Calculated properties

Formula	Case	Method	Remark	Result
BH2 adsorbed on Ru(0001)	-	rev-vdW-DF2	-	adsorbate net charge from Bader charge analysis -0.18 e; ΔΦ_ads at an area of 1.02 nm² per adsorbate -0.11 eV; harmonic ν_max of the adsorbate 1872 cm-1
acetylacetone (enol) adsorbed on bare TiN(111), ending in Ti	adsorbed as the whole molecule, 1.08 per square nanometre	r2SCAN+rVV10	may include a change of the slab's magnetic state; the slab's magnetism is unchecked; the slab's magnetism is probably much exaggerated; at best metastable, as a reacted form is lower in r2SCAN+rVV10	Q_Bader(adsorbate), net -2.33 e; change in work function on adsorption (ΔΦ) -1.06 eV; magnitude of the net Hirshfeld spin moment on the adsorbate 0.12 μB
CCCC adsorbed on Si-terminated tetragonal WSi2(112)	-	rev-vdW-DF2	-	adsorbate net charge from Bader charge analysis -4.29 e; ΔΦ_ads at an area of 1.24 nm² per adsorbate -0.01 eV; harmonic ν_max of the adsorbate 1173 cm-1
SiCl* on Co/Si-terminated CoSi(100) with Si* preadsorbed at 16.2 nm⁻²	surface cell area 1.17 nm²	rev-vdW-DF2	the surface itself rearranges; the layer rearranges into a lower form than its reference; an adsorbed state may be short-lived; the layer is metastable	adsorbate net charge from Bader charge analysis 0.02 e; ΔΦ_ads 0.35 eV; harmonic ν_max of the adsorbate 512 cm-1